We ran vdW-DF2 on NH2 adsorbed on bare NiAl(110) (coverage 1.08 per nm², intact) and found that its shortest interfacial N-Al bond, adsorbate N to substrate Al is 1.92 Å.

When SiH2(NEt2)2 adsorbed on bare α-Al2O3(0001) (molecularly adsorbed at 0.73 per nm²) is calculated with r2SCAN+rVV10 (remark: partly dissociated, with a bond stretched by over 18%), the shortest interfacial N-Al bond, adsorbate N to substrate Al is 1.88 Å, the shortest interfacial Si-O bond, adsorbate Si to substrate O is 1.74 Å, the largest change in d(Si–N) from the free to the adsorbed molecule is 0.329 Å, the largest change in d(C–N) from the free to the adsorbed molecule is 0.034 Å and the largest change in d(Si–H) from the free to the adsorbed molecule is -0.011 Å.

We ran rev-vdW-DF2 on CH3N adsorbed on the Al-terminated θ-CuAl2(001) surface and found that its nearest-neighbour N_ads–Al_surf distance is 1.94 Å, its C–H bond distance in the adsorbate is 1.10 Å and its C–N bond distance in the adsorbate is 1.48 Å.